Calculated properties

aqueous equilibrium [La(H2O)9]³⁺ + Br⁻ ⇌ [LaBr(H2O)7]²⁺ + 2 H2O by ωB97M-V/C-PCM//B3LYP-D4 with no outer waters (remark: the same calculation in ωB97M-V/SMD missed its lab check) => log10 of the binding constant at 25 °C -0.4